Computed values

## ScInSiGeO7 (C2), C2 order with 100% unlike pairs
LAK results
electron band mass: 0.45 m0

## In2GaP3 (Imm2), +1.5% uniaxial strain along [100]
LDA results
mean atomic volume: 23.1 A^3/atom

## Cr3Nb2WN6 (Cmmm, No. 65)
PBE results
calculated VBM–CBM gap: 0.00 eV

## GeSSe, 2D sheet, under an in-plane biaxial strain of +1.6%
PBEsol results
remark: doubtful: the gap is so narrow that the bands may be crossed or inverted
calculated VBM–CBM gap: 0.14 eV